{"compound": "InGaZnO4 in the amorphous state", "system": "Ga atom (bonded to 4 O; to 5 O without the defect; 2.49 Å from the defect) at an O vacancy holding two H (charge 0; as two H on metals; the missing O was bonded to 2 Ga and 1 Zn; nearest metals Ga at 1.9 Å, Zn at 2.1 Å, Ga at 2.5 Å, Ga at 3.1 Å and Zn at 3.4 Å)", "method": "r²SCAN", "remark": "such values missed their lab check; a learned potential made the glass", "⁷¹Ga quadrupole coupling constant (C_Q) [MHz]": 9.8, "EFG asymmetry parameter η": 0.61}